When Ca adatom on free-standing 1H-MoSe2 monolayer with a MoSe_3 vacancy cut from the upper face, one Mo removed with three of its Se neighbours (relaxed adsorption geometry, approach from above, periodic sheet of 77 atoms) is calculated with HSE06+rVV10 on r²SCAN+rVV10 geometries, the highest filled level relative to the vacuum (on the atom's side) is -5.48 eV and the lowest empty level relative to the vacuum (on the atom's side) is -4.48 eV. We ran rev-vdW-DF2 on an ordered monolayer of the phosphonic acid C6H7O3P (R-PO(OH)2 → RPO3H* + H*, R = phenyl, H* on a surface anion) on bare GaN(10-10) (3.04 molecules per nm², 1 per cell) (remark: protons moved, so the layer isn't quite the equation's product) and found that its mean number of bonds to the surface is 2 per molecule and its mean bond length from the molecule's O to the surface's Ga is 1.85 Å. When an O atom (bonded to 3 Ga; 3.15 Å from the defect) at an O vacancy holding one H (charge +1; as H on metal; the missing O was bonded to 3 Ga; nearest metals Ga at 1.9 Å, Ga at 2.2 Å, Ga at 2.2 Å, Ga at 3.2 Å and Ga at 3.4 Å) in Ga2O3 in the amorphous phase is calculated with HSE06 on r²SCAN geometries (remark: such values missed their lab check; a learned potential made the glass), the quadrupole coupling C_Q of ¹⁷O is 6.11 MHz. We ran hybrid DFT (HSE06) on a Si vacancy near the interface of HfO2/SiO2 on Si0.75Ge0.25(001) strained in-plane to Si (3.1 Å into the Si0.75Ge0.25 from interface 1, its upper (001) face against SiO2) (remark: one site in one model; a metastable level; the defect moves or rebonds away from this site; a nearby site is lower; a lower state of another sort isn't counted; this method missed its lab check) and found that its transition level above valence band of Si0.75Ge0.25 (-1/-2) is 0.34 eV. When an O atom (bonded to 4 Zn; 3.79 Å from the defect) at an O vacancy (charge +2; the missing O was bonded to 4 Zn; nearest metals Zn at 2.3 Å, Zn at 2.4 Å, Zn at 2.6 Å, Zn at 3.3 Å and Zn at 3.4 Å) in amorphous gallium zinc oxide with an atomic Ga:Zn ratio of 1:5 is calculated with DFT (r2SCAN) (remark: not checked against measurements; a learned potential made the glass; without the cell's charged background, about 0.2 eV higher per unit of positive charge; with the core hole its sign may differ), the initial-state O 1s binding-energy shift (relative to its element's mean in the defect-free film) is -0.09 eV and the initial-state O 1s binding-energy shift (relative to the same atom without the defect) is -0.09 eV. We ran r²SCAN-D4//ωB97X-D3(BJ) on the protolytic elimination of HBr from ScBr2Cl + HCl to form ScBrCl2 in the gas phase (remark: the same calculation in ωB97M-V missed its lab check on transition metals' reaction enthalpies) and found that its reaction enthalpy at 298 K is 0.4 kJ/mol. When a Fe interstitial defect in theta-aluminum oxide [C2/m] (at the lowest point of the migration energy curve) is calculated with DFT-PBEsol (remark: a rival form or path lies close; not checked against measurements), the relaxation volume (charge +3, Fermi level at the valence band top) is 15.9 Å³ and the relaxation volume (charge +3, Fermi level at the conduction band bottom) is 37.5 Å³. When layered hexagonal GaN doped with 25 cat% Cr, held flat (no applied stress, one SQS realization with cell contents Ga36Cr12N48) is calculated with HSE06 on r²SCAN+rVV10 geometries (remark: this method missed its lab check; an electronic state is unsure), the calculated band gap (counting any defect levels) is 1.54 eV. When a Zn atom (bonded to 4 O; 2.02 Å from the defect) at an O vacancy holding one H (charge +1; as H on metal; the missing O was bonded to 1 Ga and 3 Zn; nearest metals Ga at 1.7 Å, Zn at 2.0 Å, Zn at 2.1 Å, Zn at 2.6 Å and Zn at 3.4 Å) in amorphous In-Ga-Zn oxide (In:Ga:Zn = 1:3:6) is calculated with DFT (r2SCAN) (remark: not checked against measurements; a learned potential made the glass; without the cell's charged background, about 0.2 eV higher per unit of positive charge; with the core hole its sign may differ), the initial-state Zn 1s binding-energy shift (relative to its element's mean in the defect-free film) is 0.62 eV and the initial-state Zn 1s binding-energy shift (relative to the same atom without the defect) is 0.39 eV. When Sn at a substitutional site complexed with B at a substitutional site in cubic diamond (carbon) (minimum-energy configuration at every charge state) is calculated with DD-r²SCAN, the lowest principal value of the elastic dipole (positive if it expands the crystal) (charge 0) is 42.4 eV, the middle principal value of the elastic dipole (positive if it expands the crystal) (charge 0) is 55.9 eV and the highest principal value of the elastic dipole (positive if it expands the crystal) (charge 0) is 55.9 eV. We ran hybrid DFT (HSE06) on In at the Sn position complexed with Ga at the Sn position in tetragonal rutile tin dioxide (charge -1, spin 1/2, about Cs symmetry, nucleus: Sn with 6 O at 2.02 to 2.10 Å, 3.77 Å from the atom with the most spin) (remark: the isotropic part lacks core polarization) and found that its principal ¹¹⁹Sn hyperfine value (smallest in size) is 10.6 MHz, its principal ¹¹⁹Sn hyperfine value (middle in size) is 11.7 MHz and its principal ¹¹⁹Sn hyperfine value (largest in size) is 12.1 MHz. When the aqueous cleavage of the Ga-As bond of Ga(OH)2(H2O)-AsH2 (a cluster model of GaAs) by HF (4 further explicit waters, etchant at 1 mol/L, a path on which the metal first binds the new group) is calculated with r²SCAN-D4/SMD//B3LYP-D4 (remark: this method missed its lab check; the metal has fewer neighbors than in many solids, so may react far more easily than its film; the metal may hold too few waters; ωB97M-V's barriers on metals are below measured ones), the Gibbs energy barrier at 25 °C (largest rise from the reactants or any minimum reached first) is 69.6 kJ/mol and the log10 of the Eyring rate per bond in s⁻¹ (25 °C, 1 mol/L of etchant) is 0.6. When zinc interstitial at the As-core Lomer edge dislocation in cubic gallium arsenide [F-43m] (Burgers vector 1/2⟨110⟩, line along ⟨110⟩, glide plane (001), core structure: 5/7 ring, one defect per 16.0 Å of line) is calculated with dielectric-dependent r²SCAN hybrid on r²SCAN geometries (remark: the same calculation in r2SCAN missed its lab check in Si; may be much too strong, as the cell's other dislocations add to the shear; the crystal between the cell's cores is strongly sheared), the binding energy to the dislocation (positive if they attract, Fermi level 47% of the way up the gap, charge 0 at the core and +2 in the bulk) is 1.20 eV. When polar orthorhombic (Pca21) Hf0.75Zr0.25O2 with Gd on 12.5% of the cation sites and compensating vacancies on 3.12% of the O sites (stress-free, one quasi-random Hf21Zr7Gd4O62 cell) is calculated with DFT (r2SCAN) (remark: not checked against measurements), the mean optical permittivity is 4.66. When the reaction Ru(acac)3* → Ru(CH3C(O)CHC(CH2)O)(acac)2* + H* on Ru(10-15) predosed with 5.9 Si per nm² (1.69 nm² cell, acac: acetylacetonate) is calculated with rev-vdW-DF2 (remark: this method missed its lab check on clean surfaces' barriers), the activation barrier from the adsorbed reactant is 0.35 eV and the energy of the transition state relative to the gas-phase reactant is -1.53 eV. When the gas-phase abstraction Pt(CH3)2(cod) + NH2 → Pt(cyclo[CH2CH2CHCHCH2CHCHCH])(CH3)2 + NH3 (cod: 1,5-cyclooctadiene) is calculated with ωB97X-D3(BJ), the reaction entropy at 298 K and 1 bar is 13.7 J/(mol K) and the zero-point contribution to the reaction enthalpy is 2.8 kJ/mol. We ran transition-state theory on RPBE on a S monomer on Ti(0001) (remark: the same calculation in r2SCAN+rVV10 missed its lab check on barriers; the prefactor is assumed, and may be tenfold off) and found that its rate per path of hopping in the easiest direction (25 °C) is 1e+10 s⁻¹, its rate per path of hopping in the easiest direction (100 °C) is 4.6e+10 s⁻¹ and its rate per path of hopping in the easiest direction (250 °C) is 2.8e+11 s⁻¹. We ran transition-state theory on r²SCAN+rVV10 on the reaction Te-O + H2O → Te-OH + H-O of one molecule with one Te-O bond in TeO2 glass (for one 2.13 Å Te–O bond chosen for its low-energy transition state, attacked Te coordinated by 4 O, leaving O by 2 Te, Te–O–Te angle 112°) (remark: not checked against measurements; a learned potential made the glass; other bonds change too; a higher saddle may lie on the way; no tunnelling or back reaction) and found that its log10 of the rate per bond in s⁻¹ (in equilibrium with the gas at 1 bar, 400 °C) is 4.3 and its log10 of the rate per bond in s⁻¹ (in equilibrium with the gas at 1 bar, 900 °C) is 4.5. When a surface Mg atom (bonded to 4 O, and to F of the adsorbate; 0.1 Å below the adsorbate-free surface's top heavy atom; one of 2 alike) beside the adsorbed product of the step WF6 → WF5* + F* on clean MgO(100) surface (0.71 nm⁻² coverage) is calculated with PBEsol ΔSCF on r²SCAN+rVV10 geometries (remark: its lab check passed, but had no case like this; the product may have lower forms), the core-level Mg 2p3/2 binding-energy shift (relative to the substrate's own line) is 1.19 eV. When the aqueous ligand substitution [Sb(C2H4NO2)(OH)2(H2O)] + C2H5NO2 → [Sb(C2H4NO2)2(OH)(H2O)] + H2O (ligand, in any protonation state: glycinate) is calculated with LC-ωPBE-D3(BJ)/SMD//B3LYP-D4 with no outer waters (remark: not checked against measurements, and ωB97M-V/SMD's mean absolute error on binding constants is 9.3 log units), the log10 of the equilibrium constant at 25 °C is -1.3. We ran r²SCAN+rVV10 on polar orthorhombic (Pca21) Hf0.5Zr0.5O2 with Sr on 3.12% of the cation sites, compensating vacancies on 1.56% of the O sites and uncompensated vacancies on 1.56% of the O sites (stress-free, one quasi-random Zr16Hf15SrO62 cell, uniform polarization reversal with the polar and spacer layers swapping roles) (remark: this method missed its lab check; real films switch at far lower fields) and found that its intrinsic coercive field from the path's steepest slope (forward) is 10.0 MV/cm and its intrinsic coercive field from the path's steepest slope (backward) is 8.4 MV/cm. When a Li interstitial defect complexed with Mg at the Hf position in m-hafnia (charge 0, spin 1/2, about C1 symmetry, nucleus: Hf with 7 O at 2.03 to 2.23 Å, 2.18 Å from the atom with the most spin) is calculated with hybrid DFT (HSE06) (remark: this charge is never the stable one; the isotropic part lacks core polarization), the principal ¹⁷⁷Hf hyperfine value (smallest in size) is -16.0 MHz, the principal ¹⁷⁷Hf hyperfine value (middle in size) is -16.8 MHz and the principal ¹⁷⁷Hf hyperfine value (largest in size) is -18.7 MHz. We ran LAK with a full core hole on r²SCAN geometries on an O atom (neighbours Ga at 1.87 Å (which has 4 O), Zn at 1.89 Å (4 O), Ga at 1.90 Å (5 O)) in amorphous 1:4:1 indium-gallium-zinc oxide (pristine structure from quench run 5, 1 eV line broadening, absolute energy scale set by the measured peak of ZnO) (remark: not checked against measurements; a learned potential made the glass) and found that its peak cross-section of the O K-edge absorption (the only peak) is 1.35 Mb. When the aqueous scission of the germanium–oxygen bond in Ge(OGeH3)2(OH)-OGeH3 (a molecular model for GeO2) by HF in the presence of H3O⁺ (microsolvated by 3 additional H2O, c(preassociated etchant) = 1 mol/L, associative path) is calculated with ωB97M-V/C-PCM//B3LYP-D4 (remark: this method missed its lab check; the change with temperature is unreliable), the log10 of the Eyring rate per bond in s⁻¹ (80 °C, 1 mol/L of preassociated etchant) is 6.1.